1. intermetallic FePt₂Ni (space group P4/mmm): PBE ΔH_f -0.2 eV/atom